Computed values

crystal  space group  theory  remark  ΔE_mix vs. Cmmm WPt₅ and Cmmm MnPt₅ [meV atom⁻¹]
MnWPt10  C2/m  AM05  not the ground state; doubtful: it includes the strain energy of another functional's geometry  -13.85